Calculated properties

* OH-terminated m-HfO₂(-111) (terminal OH: 2.3 nm⁻², bridging OH: 2.3 nm⁻²), Hf atom (in Br3Hf; bonded to 3 Br, and to 3 O of the surface) of the adsorbed product of the step O-H* + HfBr4 → O-HfBr3* + HBr, adsorption density 0.76 nm⁻²: HSE06 ΔSCF on r²SCAN+rVV10 geometries (remark: not checked against measurements; the product may have lower forms; less sure for a transition metal in a compound) hafnium 4f7/2 core-electron binding energy shift (ΔCEBE) from Hf bonded to 4 Br in gaseous HfBr₄ -2.02 eV